Crystal & Space group & System & Functional & Remark & Result & measured \\
\hline
Ruddlesden-Popper dibarium stannate & - & - & r2SCAN+rVV10 & - & calculated band gap 3.51 eV & - \\
palmierite-type strontium orthovanadate & - & - & a learned potential, harmonic, on a structure that the potential relaxed and DFT didn't & - & lowest optical phonon at Γ (negative if imaginary) by a learned potential -74 cm⁻¹; highest phonon at Γ without the LO shift by a learned potential 901 cm⁻¹; lowest phonon among the waves that double the cell (negative if imaginary) by a learned potential -73 cm⁻¹; most imaginary phonon (negative, or 0 if there is none) by a learned potential -74 cm⁻¹; top of the phonon spectrum by a learned potential 986 cm⁻¹ & - \\
BeSiAsP & Cc & (010) surface & r2SCAN+rVV10 & - & surface energy 1.24 J/m2 & - \\
Mg$_2$CaAs$_2$(10$\bar{1}$2) & No. 164 & - & r2SCAN+rVV10 & - & surface energy 0.92 J/m2 & - \\
Pd$_2$Zr & No. 71 & - & r2SCAN+rVV10, from the optical spectrum & - & plasma energy of the free electrons 4.57 eV & - \\
BaP8 & P-1 & - & perturbation theory (r2SCAN) & - & electronic permittivity, as AMSET was given it 9.9 & - \\
W$_2$NbC$_2$ & No. 166 & - & r²SCAN & - & density 13.45 g/cm³; energy above competing phases 116 meV/atom; cohesive energy 7.74 eV/atom; states at Fermi level 0.38 per eV per atom & - \\
Nb$_2$Zr$_2$C$_3$ & No. 166 & - & r2SCAN+rVV10 & - & volume 13.5 Å³/atom & - \\
Cd$_2$EuI$_6$ & No. 162 & temperature: 300 & r2SCAN+rVV10 & without scattering by spins & lattice thermal conductivity in its best direction at 300 K by the Boltzmann equation in r2SCAN 0.78 W/(m K); mean lattice thermal conductivity with one isotope of each element at 300 K by the Boltzmann equation in r2SCAN 0.63 W/(m K); lattice thermal conductivity along a at 300 K by the Boltzmann equation in r2SCAN 0.78 W/(m K); lattice thermal conductivity along b at 300 K by the Boltzmann equation in r2SCAN 0.78 W/(m K); lattice thermal conductivity along c at 300 K by the Boltzmann equation in r2SCAN 0.33 W/(m K) & - \\
Ag3Al5 & Cm & - & r²SCAN & - & resistivity at 300 K of a square wire 8 nm wide in r2SCAN 18.5 μΩ cm & - \\
SnGa$_2$MgAs$_4$ & No. 121 & - & HSE06 & - & calculated band gap 1.17 eV & - \\
InY$_3$Se$_6$ & No. 36 & - & r2SCAN+rVV10 & - & lattice thermal conductivity along a at 300 K by the Boltzmann equation in r2SCAN 2.24 W/(m K); lattice thermal conductivity along b at 300 K by the Boltzmann equation in r2SCAN 1.68 W/(m K); lattice thermal conductivity along c at 300 K by the Boltzmann equation in r2SCAN 2.50 W/(m K); free path beyond which half of the heat is carried at 300 K by the Boltzmann equation in r2SCAN 45.6 nm; mean lattice thermal conductivity with one isotope of each element at 300 K by the Boltzmann equation in r2SCAN 2.16 W/(m K); share of the heat-carrying phonons' scattering that is by four-phonon collisions at 300 K by the Boltzmann equation in r2SCAN 4.8 % & - \\
IrGdSi$_3$(110) & No. 107 & - & r²SCAN & - & surface energy 1.50 J/m2 & - \\
VTiC$_2$ & No. 166 & - & r²SCAN & - & phonon-limited resistivity at 300 K along the best direction in r2SCAN, with any correction for spin-orbit coupling 24.69 μΩ cm & - \\
Sc$_5$Ge$_2$Te$_2$ & No. 64 & - & PBEsol & - & bulk modulus 79 GPa & - \\
CoBa$_2$TeO$_6$ & No. 12 & - & HSE06 & - & volume 13.9 Å³/atom & - \\
Tc2Ge & I4/mmm & - & r²SCAN & - & phonon-limited resistivity at 300 K 18.6 μΩ cm & - \\
MoTeS & P-3m1 & temperature: 300 & Boltzmann equation in the hybrid HSE06+D3 & relaxed again to a volume 10% smaller than its try's & mean lattice thermal conductivity at 300 K by the Boltzmann equation in HSE06 32.63 W/(m K); lattice thermal conductivity in its worst direction at 300 K by the Boltzmann equation in HSE06 3.77 W/(m K); ratio of the best direction's lattice thermal conductivity to the worst's at 300 K by the Boltzmann equation in HSE06 12.47; mean width of the phonons, as a share of their frequency, at 300 K by the Boltzmann equation in HSE06 0.20 %; share of the lattice thermal conductivity that is tunnelling between modes at 300 K by the Boltzmann equation in HSE06 0.00 % & - \\
SrGe$_2$ (strontium digermanide) & No. 141 & (114) face & r²SCAN & - & work function 3.42 eV & - \\
Pt$_2$MnSe$_6$ & No. 12 & - & r²SCAN & - & density 8.12 g/cm³; energy above competing phases 102 meV/atom; cohesive energy 3.73 eV/atom; states at Fermi level 0.34 per eV per atom & - \\
LiNiCoF6 & P42nm & - & r2SCAN+U, with PBEsol+U's ε∞ & - & highest vibration at Γ, with the longitudinal shift 590 cm⁻¹ & - \\
Zn$_2$CdSe$_3$ & No. 9 & - & r²SCAN & - & electronic permittivity by r2SCAN 6.47 & - \\
fluorite ceric oxide & - & - & Slack's formula on r2SCAN's elastic constants & - & lattice thermal conductivity at 300 K by Slack's formula 17.67 W/(m K) & thermal conductivity 12.1 W/(m K) (cubic) \\
Au$_3$Na$_8$ & No. 166 & - & r2SCAN+rVV10 & - & ratio of the second-greatest to the greatest of the three principal plasma energies 1; share of sunlight that a flat surface absorbs 25 %; transmittance of daylight through a film 10 nm thick 56 %; plasmonic quality −ε1/ε2 at 633 nm 1.91; reflectance at 633 nm 79 %; contrast of the reflectance between polarisations at 633 nm 9 points & - \\